DFT results

At the TASK level, MgCdZnHgS4 (I-4) shows a mean electron mass of 0.26 m_e. According to DFT (PBEsol), Sc2VAsO8 (I-4m2) has a mean electron mass of 1.79 m_e. According to DFT (PBEsol), BaCuAgO2 (C2/c) has a mean electron mass of 0.39 m_e. According to DFT (r2SCAN), Cs4Se2TeS3 (P1) has a mean electron mass of 0.59 m_e. At the DFT (PBEsol) level, Li4Tl2Al2Se5S3 (P1) shows a mean electron mass of 0.31 m_e. According to DFT (r2SCAN), Sb2ScAlO6 (R3m) has a mean electron mass of 0.52 m_e. At the GLLB-SC level, HfSnPtS2Se4 (Cm) (remark: doubtful) shows a mean electron mass of 1.22 m_e. At the DFT (r2SCAN) level, CsTiSe2 (C2/c) (remark: doubtful) shows a mean electron mass of 1.82 m_e. At the HISS+SOC level, a two-dimensional structure of ZrTeS4 (P2/m) (4-layer) (remark: doubtful) shows a mean electron mass of 0.23 m_e. At the DFT (LDA) level, NaSnF2Br (P21/m) shows a mean electron mass of 0.73 m_e. According to r2SCAN+SOC, In3Al2P4As (Imm2) has a mean electron mass of 0.16 m_e. According to rVV10, a two-dimensional structure of NbSe2Br2 (C2/m) (2-layer) (remark: doubtful) has a mean electron mass of 1.25 m_e. According to r2SCAN+D3(BJ), CuC4N3 (Ima2) (remark: doubtful: it relaxed to a cell whose proportions differ from the given one's by over 8%) has a mean electron mass of 1.98 m_e. At the DFT (r2SCAN) level, YLuCl5F (I4mm) shows a mean electron mass of 0.69 m_e. At the SCAN+rVV10 level, SnGe2SiTe2S6 (P1) shows a mean electron mass of 0.61 m_e. According to rVV10, HfTeSe4 (P2/m) has a mean electron mass of 0.16 m_e. At the r2SCAN+rVV10 level, YTaN2O (Pnma) shows a mean electron mass of 0.35 m_e. At the N12-SX level, Mg2CdHf3N6 (P31m) shows a mean electron mass of 0.72 m_e. According to HSE06+D3(BJ), Al5GaTe6 (Cm) (remark: doubtful) has a mean electron mass of 0.26 m_e. According to SCAN+rVV10, CaAu2SiS4 (I222) has a mean electron mass of 0.28 m_e. At the hybrid DFT (HSE06) level, a sheet of MoTe2 (P-6m2) (4 layers) (remark: doubtful) shows a mean electron mass of 0.51 m_e. According to DFT (LDA), BaPdO3 (P63mc) has a mean electron mass of 1.35 m_e. According to r2SCAN+D3(BJ), a two-dimensional structure of GeBiTe3 (P-31m) (2-layer) (remark: doubtful) has a mean electron mass of 0.12 m_e. According to r2SCAN+rVV10, Sr2Sc2Ag2TeSe5 (Cm) has a mean electron mass of 0.82 m_e.